{"compound": "HfZrNiCu", "space_group": "Amm2", "method": "r²SCAN", "450 nm reflectance [%]": 46, "550 nm reflectance [%]": 52, "633 nm reflectance [%]": 56, "650 nm reflectance [%]": 57}
{"compound": "Ba2MgGa2", "space_group": "#12", "method": "r²SCAN", "450 nm reflectance [%]": 51, "550 nm reflectance [%]": 51, "633 nm reflectance [%]": 47, "650 nm reflectance [%]": 47}
{"compound": "Rb2CuTe2", "space_group": "C2/m", "method": "r²SCAN+rVV10", "450 nm reflectance [%]": 14, "550 nm reflectance [%]": 8, "633 nm reflectance [%]": 6, "650 nm reflectance [%]": 9}
{"compound": "CaNi4Ge6", "space_group": "#121", "method": "r²SCAN", "450 nm reflectance [%]": 57, "550 nm reflectance [%]": 56, "633 nm reflectance [%]": 54, "650 nm reflectance [%]": 54}
{"compound": "Ba4GaSb4", "space_group": "#137", "method": "r²SCAN+rVV10", "450 nm reflectance [%]": 31, "550 nm reflectance [%]": 31, "633 nm reflectance [%]": 30, "650 nm reflectance [%]": 30}
{"compound": "CaPd3Bi2", "space_group": "#12", "method": "r²SCAN", "450 nm reflectance [%]": 47, "550 nm reflectance [%]": 47, "633 nm reflectance [%]": 52, "650 nm reflectance [%]": 53}
{"compound": "In3Ga2Sn3", "space_group": "#71", "method": "r²SCAN", "450 nm reflectance [%]": 89, "550 nm reflectance [%]": 88, "633 nm reflectance [%]": 87, "650 nm reflectance [%]": 87}
{"compound": "AlGe", "space_group": "#2", "method": "r²SCAN", "450 nm reflectance [%]": 56, "550 nm reflectance [%]": 55, "633 nm reflectance [%]": 55, "650 nm reflectance [%]": 54}
{"compound": "IrPd2In3", "space_group": "#65", "method": "r²SCAN", "450 nm reflectance [%]": 40, "550 nm reflectance [%]": 38, "633 nm reflectance [%]": 42, "650 nm reflectance [%]": 45}
{"compound": "SrRhPdBi2", "space_group": "P21/m", "method": "r²SCAN+rVV10", "450 nm reflectance [%]": 32, "550 nm reflectance [%]": 45, "633 nm reflectance [%]": 52, "650 nm reflectance [%]": 55}
{"compound": "La3Zn7Ga4", "space_group": "#12", "method": "r²SCAN", "450 nm reflectance [%]": 59, "550 nm reflectance [%]": 63, "633 nm reflectance [%]": 63, "650 nm reflectance [%]": 63}
{"compound": "Sc4RuIn3", "space_group": "#123", "method": "r²SCAN", "450 nm reflectance [%]": 50, "550 nm reflectance [%]": 52, "633 nm reflectance [%]": 52, "650 nm reflectance [%]": 52}
{"compound": "TiNbP2", "space_group": "P-3m1", "method": "r²SCAN", "450 nm reflectance [%]": 47, "550 nm reflectance [%]": 51, "633 nm reflectance [%]": 52, "650 nm reflectance [%]": 53}
{"compound": "ZrRu2Zn", "space_group": "#123", "method": "r²SCAN", "450 nm reflectance [%]": 48, "550 nm reflectance [%]": 39, "633 nm reflectance [%]": 38, "650 nm reflectance [%]": 40}
{"compound": "SrMgIr", "space_group": "#62", "method": "r²SCAN", "450 nm reflectance [%]": 51, "550 nm reflectance [%]": 50, "633 nm reflectance [%]": 51, "650 nm reflectance [%]": 51}
{"compound": "Zn12In", "space_group": "#139", "method": "r²SCAN", "450 nm reflectance [%]": 86, "550 nm reflectance [%]": 87, "633 nm reflectance [%]": 88, "650 nm reflectance [%]": 88}